Computed values

Formula  Space group  Case  Method  Remark  log₁₀ cv for 50% C trapping at 100 °C (cv in vacancies per host atom)  log₁₀ cv for 50% C trapping at 400 °C (cv in vacancies per host atom)  log₁₀ cv for 50% C trapping at 800 °C (cv in vacancies per host atom)
cubic rhodium aluminide (RhAl)  #221  bound C–vacancy pair, with the vacancy on the Al site,  RPBE on rescaled r2SCAN geometries  not checked against measurements  -6.2  -3.8  -2.7
tetragonal copper dialuminide (CuAl₂)  #140  bound C–vacancy pair, with the vacancy on the Cu site,  RPBE on rescaled r2SCAN geometries  not checked against measurements  -5.5  -3.7  -2.9
hexagonal tantalum nitride (TaN)  #187  bound C–vacancy pair, with the vacancy on the N site,  DFT (r2SCAN)  not checked against measurements  -129.1  -71.2  -44.4